{"formula": "cubic BAs", "sg": "F-43m", "case": "interstitial Ru", "xc": "DD-RSH-CAM", "distance from the Ru atom to its nearest neighbour, B (charge +1) [Å]": 1.97, "distance from the Ru atom to its nearest neighbour, B (charge 0) [Å]": 2.14, "distance from the Ru atom to its nearest neighbour, B (charge -1) [Å]": 2.13}
{"formula": "monoclinic HfO₂", "case": "Hf-site Sn paired with interstitial N, charge -1, on the O site with 3 Hf at 2.04 to 2.14 Å, atom: N with 1 O at 1.45 Å, 1 Sn at 2.06 Å and 2 Hf at 2.12 to 2.22 Å, part of the defect", "xc": "HSE06 ΔSCF on r2SCAN geometries", "remark": "such values missed their lab check", "core-level N 1s binding-energy shift (relative to N on O's site at charge -1) [eV]": 2.34}
{"formula": "perovskite SrTiO₃ supercell of 4 formula units with 1 Ti replaced by W and 1 Sr removed", "case": "most stable of the configurations tested, unstressed, P1 space group", "xc": "r2SCAN+rVV10", "remark": "not checked against measurements", "effective coordination number of Ti": 5.6, "largest displacement of Ti from its ideal site [Å]": 0.20, "mean bond length of W [Å]": 1.908, "shortest bond of W [Å]": 1.841, "effective coordination number of W": 5.9, "largest displacement of W from its ideal site [Å]": 0.07}
{"formula": "amorphous In-Ga oxide (In:Ga = 3:1)", "case": "Ga atom (bonded to 4 O; 3.00 Å from the defect) at interstitial H (charge -1; as a hydroxyl; nearest metals In at 2.6 Å, Ga at 2.8 Å, Ga at 2.8 Å, In at 2.9 Å and Ga at 3.0 Å)", "xc": "r2SCAN meta-GGA", "remark": "not checked against measurements; a learned potential made the glass; it may ionize in a larger cell; metals trap two of the electrons, and in HSE06 such forms are almost never as stable as charge +1; without the cell's charged background, about 0.2 eV higher per unit of positive charge; with the core hole its sign may differ", "initial-state Ga 1s binding-energy shift (relative to its element's mean in the defect-free film) [eV]": 0.03, "initial-state Ga 1s binding-energy shift (relative to the same atom without the defect) [eV]": -0.11}
{"formula": "originally adsorbate-free Ge(100) with buckled dimer rows in p(2×2) order, with 9.4 F nm⁻² added by adsorption", "case": "simulation cell with a 1.28 nm² cross-section parallel to the surface", "xc": "r2SCAN+rVV10", "remark": "a rebuilt layer, which a real surface needn't reach", "number of broken back bonds in the cell": 2}
{"formula": "aqueous oxidation of the Si-Sb bond of SiH2(OH)-SbH2 (a cluster model of antimony-doped silicon) by peracetic acid", "case": "1 M etchant, +3 explicit H2O, multi-step oxidation", "xc": "LC-ωPBE-D3(BJ)/SMD//B3LYP-D4", "remark": "this method missed its lab check; B3LYP-D4 and ωB97M-V disagree, so the saddle may be misplaced", "Gibbs energy barrier at 25 °C (largest rise from the reactants or any minimum reached first) [kJ/mol]": 105.4, "log10 of the Eyring rate per bond in s⁻¹ (25 °C, 1 mol/L of etchant)": -5.7}
{"formula": "perovskite cell of 8 SrTiO₃ units with 4 of its strontium atoms replaced by barium", "case": "one quasi-random cell, (001) film at -1% biaxial strain, space group P42mc, pseudocubic axes a ≤ b", "xc": "DFT (PBEsol)", "remark": "not checked against measurements; for one orientation of the dopants; the cell is polar, so this may be a frozen ferroelectric's response; omits the quantum motion that keeps real SrTiO3 non-polar; includes local shifts around the defects", "ionic polarization from formal charges [μC/cm²]": 20.6}
{"formula": "non-crystalline InGaZnO₄", "case": "O atom (bonded to 1 In, 1 Ga and 2 Zn; 3.44 Å from the defect) at an O vacancy (charge 0; the missing O was bonded to 3 In and 1 Ga; nearest metals In at 1.8 Å, In at 2.0 Å, In at 2.2 Å, Ga at 2.4 Å and Ga at 3.3 Å)", "xc": "LAK on r2SCAN geometries", "remark": "such values missed their lab check; a learned potential made the glass", "quadrupole coupling C_Q of ¹⁷O [MHz]": 0.24}
{"formula": "CuAu-type In₀.₅Ga₀.₅As", "case": "Ni hopping between interstitial positions, an ordered alloy, path: the lowest for long-range travel, charge 0", "xc": "HSE06 hybrid DFT", "remark": "a rival form or path lies close; not checked against measurements", "lowest principal value of the saddle's elastic dipole less the ground state's orientation average (positive if it expands the crystal) [eV]": -1.1, "middle principal value of the saddle's elastic dipole less the ground state's orientation average (positive if it expands the crystal) [eV]": -0.7, "highest principal value of the saddle's elastic dipole less the ground state's orientation average (positive if it expands the crystal) [eV]": 0.5}
{"formula": "reaction Mo(CH2CHCH2)Cp(CO)2* → Mo(CH2CHCH2)Cp(CO)* + CO* on Mo(110) precovered with 1.7 (Cp) per nm²", "case": "1.75 nm² of surface per periodic cell", "xc": "harmonic transition-state theory on r2SCAN+rVV10//rev-vdW-DF2", "remark": "the same calculation in rev-vdW-DF2 missed its lab check on clean surfaces' barriers; an adsorbed state may be short-lived; may be too fast, as any rise to the separated fragments isn't counted", "log10 of the forward rate constant in s⁻¹ (200 °C)": 8.9, "log10 of the forward rate constant in s⁻¹ (300 °C)": 9.6, "log10 of the forward rate constant in s⁻¹ (400 °C)": 10.0}
{"formula": "WSi₂", "sg": "I4/mmm", "case": "substrate-free layer, 1.14 nm thick, parallel to the (110) plane, number of atomic layers N = 5", "xc": "PBEsol on rescaled r2SCAN geometries", "remark": "not checked against measurements", "excess energy over the bulk crystal (0 K) [eV/atom]": 0.377, "excess energy per nominal surface area (0 K) [J/m²]": 2.56}
{"formula": "Ir/Ir via interface, fcc (001) on both sides, with 6.8 O atoms/nm² at the interface", "case": "from bottom to top, no twist between close-packed directions", "xc": "r2SCAN meta-GGA", "remark": "this method missed its lab check; an idealized interface", "work of separation (at the weakest cut) [J/m²]": 3.74}